Simulation summary

RPBE//r²SCAN+rVV10 run on NbN(100), bare before modification, with each of 1.3 N per nm² replaced by 3 F, reaction N(surface) + 3/2 F2(g) → 3 F(surface) + 1/2 N2(g), 0.78 nm² supercell (remark: not checked against measurements) finished: average ΔE of reaction over the coverage range from zero to the present coverage = -10.82 eV
r²SCAN+rVV10 run on 4H polytype SiC(11-20), adsorbed S coverage 14.9 nm⁻² on the initially clean surface, reaction 1/2 S2(g) → S(surface), 1.07 nm² supercell (remark: this method missed its lab check on metals; a rebuilt layer, which a real surface needn't reach) finished: average ΔE of reaction over the coverage range from zero to the present coverage = -1.41 eV, mean ΔE_rxn from 7.5 nm⁻² up to this coverage = -0.63 eV
r²SCAN+rVV10 run on F/Ir(100) with 13.6 F atoms nm⁻² adsorbed on the originally clean surface, reaction HF(g) → F(surface) + 1/2 H2(g), 1.18 nm² supercell (remark: this method missed its lab check) finished: average ΔE of reaction over the coverage range from zero to the present coverage = 0.09 eV
HSE06//r²SCAN+rVV10 run on initially bare rutile TiO2(110), after replacing 3.5 O per nm² by S, reaction O(surface) + H2S(g) → S(surface) + H2O(g), 1.15 nm² supercell (remark: not checked against measurements; sensitive to the slab's thickness) finished: average ΔE of reaction over the coverage range from zero to the present coverage = 0.63 eV, mean ΔE_rxn from 2.6 nm⁻² up to this coverage = 0.48 eV
RPA@PBEsol//r²SCAN+rVV10 run on diamond(111), with one H on each top C atom, after adsorbing 2.3 O per nm², reaction H2O(g) → O(surface) + H2(g), 0.88 nm² cell (remark: r2SCAN+rVV10 missed its lab check on metals) finished: average ΔE of reaction over the coverage range from zero to the present coverage = 0.83 eV
RPBE//r²SCAN+rVV10 run on H/Ru(10-10) with 4.4 H atoms nm⁻² adsorbed on the originally clean surface, reaction 1/2 H2(g) → H(surface), 0.92 nm² supercell (remark: r2SCAN+rVV10 missed its lab check; its electronic state is in doubt; r2SCAN+rVV10's magnetism here may be an artefact) finished: average ΔE of reaction over the coverage range from zero to the present coverage = -0.43 eV, mean ΔE_rxn from 2.2 nm⁻² up to this coverage = -0.44 eV
RPBE//r²SCAN+rVV10 run on hexagonal La2O3(0001), initially bare, with 5.8 O per nm² each replaced by 2 F, reaction O(surface) + 2 HF(g) → 2 F(surface) + H2O(g), 1.20 nm² supercell (remark: not checked against measurements; a rebuilt layer, which a real surface needn't reach; the slab may be too thin) finished: average ΔE of reaction over the coverage range from zero to the present coverage = -2.89 eV, mean ΔE_rxn from 3.3 nm⁻² up to this coverage = -2.75 eV
r²SCAN+rVV10 run on surface formed by adsorbing 6.6 HCl per nm² on hydroxylated MgO(111) with 13.1 bridging OH groups per nm², reaction HCl(g) → HCl(surface, split or whole), 0.92 nm² supercell (remark: not checked against measurements; a rebuilt layer, which a real surface needn't reach) finished: average ΔE of reaction over the coverage range from zero to the present coverage = -0.86 eV, mean ΔE_rxn from 4.4 nm⁻² up to this coverage = -0.87 eV
rev-vdW-DF2//r²SCAN+rVV10 run on rearranged form of bare monoclinic ZrO2(001), after replacing 0.9 O per nm² by S, reaction O(surface) + 1/2 S2(g) → S(surface) + 1/2 O2(g), 1.07 nm² cell (remark: not checked against measurements) finished: average ΔE of reaction over the coverage range from zero to the present coverage = 1.40 eV
rev-vdW-DF2//r²SCAN+rVV10 run on HBr/α-MoO3(010) adsorption system (1.5 molecules nm⁻², initially clean surface), reaction HBr(g) → HBr(surface, split or whole), 1.29 nm² supercell (remark: not checked against measurements; the slab may be too thin) finished: average ΔE of reaction over the coverage range from zero to the present coverage = -0.18 eV
HSE06//r²SCAN+rVV10 run on initially clean InP(110) after adsorption of 5.4 I atoms per nm², reaction 1/2 I2(g) → I(surface), 1.47 nm² supercell (remark: r2SCAN+rVV10 missed its lab check on metals; a rebuilt layer, which a real surface needn't reach) finished: average ΔE of reaction over the coverage range from zero to the present coverage = -1.11 eV, mean ΔE_rxn from 4.1 nm⁻² up to this coverage = -0.87 eV
r²SCAN+rVV10 run on initially bare tetragonal SrTiO3(001), TiO2-ended, after replacing 5.0 O per nm² by 2 Cl each, reaction O(surface) + 2 HCl(g) → 2 Cl(surface) + H2O(g), 1.21 nm² cell (remark: not checked against measurements; a rebuilt layer, which a real surface needn't reach) finished: average ΔE of reaction over the coverage range from zero to the present coverage = -1.55 eV, mean ΔE_rxn from 2.5 nm⁻² up to this coverage = -1.19 eV